{"compound": "TaW3", "space_group": "Immm", "system": "ε_biax = +2% in the (001) plane, all other strains zero", "method": "DFT (r2SCAN)", "remark": "without LO-TO splitting", "highest-frequency Γ mode without LO–TO splitting [1/cm]": 200}
{"compound": "YRuGeSi2", "space_group": "Fmm2", "method": "PBEsol+DMFT", "maximum dynamically screened moment of a d shell in the paramagnetic state [μB]": 0.000, "maximum short-time (τ = 0) d-shell moment [μB]": 1.386, "m*/m_band": 1.036}
{"compound": "VTiSi", "space_group": "P4/nmm", "method": "PET-OMat-S (machine-learned potential)", "remark": "without LO-TO splitting", "highest-frequency Γ mode without LO–TO splitting [1/cm]": 407}
{"compound": "SbTeS", "space_group": "C2/m", "method": "DFT-PBEsol", "lowest optical-branch frequency at the BZ center (negative for an imaginary mode) [1/cm]": 39.02}
{"compound": "ordered TlOCl0.5I0.25Br0.25", "space_group": "Fmm2", "method": "SevenNet-0+D3(BJ) (machine-learned potential)", "average volume per atom [Å³ per atom]": 24.1}
{"compound": "Zr2Al", "space_group": "I4/mcm", "system": "+3% [100] uniaxial strain", "method": "EAM (force field)", "E_strained − E_unstrained [meV/atom]": 0.082, "σ (uniaxial, tension positive) [GPa]": -0.042}
{"compound": "Cd5ZnSe4Te2", "space_group": "Cm", "method": "hybrid DFT (HSE06)", "calculated band gap Eg [eV]": 1.34}
{"compound": "Zr3GeO8", "space_group": "I-42m", "system": "-2% biaxial strain in the (110) plane", "method": "rigid-ion Morse (force field)", "E_strained − E_unstrained [meV/atom]": 10.16, "avg. in-plane stress (+ = tension) [GPa]": -7.724}
{"compound": "MgTaVO2F8", "space_group": "Cm", "method": "rVV10", "average volume per atom [Å³ per atom]": 15.0}
{"compound": "ordered In0.4Al0.6N", "space_group": "R3m", "method": "GW (G0W0 from HSE06)", "calculated band gap Eg [eV]": 2.49}
{"compound": "Sr3Cu2Mg2P4", "space_group": "P-3m1", "method": "DFT (r2SCAN)", "remark": "without LO-TO splitting", "highest-frequency Γ mode without LO–TO splitting [1/cm]": 346}
{"compound": "Fe3AlNi2", "space_group": "P3m1", "method": "r2SCAN+rVV10", "heat of formation [eV per atom]": 0.00}
{"compound": "TaPd", "space_group": "P4/mmm", "method": "EAM (force field)", "remark": "doubtful: it relaxed to a cell whose proportions differ from the given one's by over 8%", "stiffness matrix element C11 [GPa]": 357.8, "stiffness matrix element C12 [GPa]": 83.23, "stiffness matrix element C13 [GPa]": 137.9, "stiffness matrix element C33 [GPa]": 251.7, "stiffness matrix element C44 [GPa]": 44.04}
{"compound": "indium(III) antimonide", "system": "+1% [110] uniaxial strain", "method": "PET-OMAD-S+D3(BJ) (machine-learned potential)", "lowest optical-branch frequency at the BZ center (negative for an imaginary mode) [1/cm]": 181.4, "isotropic average of the lattice thermal conductivity tensor at room temperature [W/m·K]": 12.95, "κl,avg (300 K, no isotope scattering) [W/m·K]": 13.03, "observed": "unstrained InSb (F-43m): thermal conductivity = 0.18 W/(cm K), or 18 W/(m K) (300 K)"}
{"compound": "ordered In0.75Al0.25", "space_group": "Cmmm", "method": "optPBE-vdW", "remark": "doubtful", "avg. Fermi velocity vF [10⁵ m/s]": 11.78}
{"compound": "tellurium disulfide", "space_group": "R-3m", "method": "r2SCAN+D3(BJ)", "calculated direct gap Eg,dir [eV]": 0.606}
{"compound": "Li2TlAlSe4", "space_group": "I-4", "method": "PBEsol+D3(BJ)", "average volume per atom [Å³ per atom]": 23.9}
{"compound": "BaPdSiGe2", "space_group": "I4mm", "method": "MS0", "average DOS within approximately ±0.2 eV of the Fermi level [states/eV per atom]": 0.369}
{"compound": "HfPtPdCu", "space_group": "I-4m2", "system": "under biaxial strain of +1.6% in the (001) plane", "method": "AM05", "average volume per atom [Å³ per atom]": 15.2}
{"compound": "Ruddlesden-Popper Sr3Fe2O6", "space_group": "I4/mmm", "method": "hybrid DFT (HSE06)", "remark": "not the ground state", "magnetic moment per atom [μB per atom]": 0.91}
{"compound": "HgGa2SeTe3", "space_group": "P1", "method": "DFT-PBEsol", "transverse wave speed cT in a polycrystalline solid [km s⁻¹]": 1.679, "θD from the mean sound velocity [K]": 179.1}
{"compound": "TaMoGe2Si2", "space_group": "C2/m", "method": "MACE-MPA-0 (machine-learned potential)", "lowest optical-branch frequency at the BZ center (negative for an imaginary mode) [1/cm]": 129.3}
{"compound": "Ti4RhAu3", "space_group": "I4/mmm", "method": "hybrid DFT (HSE06)", "average DOS within approximately ±0.2 eV of the Fermi level [states/eV per atom]": 0.879}
{"compound": "Ag2GeTe2Se", "space_group": "Cmc21", "method": "DFT (r2SCAN)", "average volume per atom [Å³ per atom]": 29.4}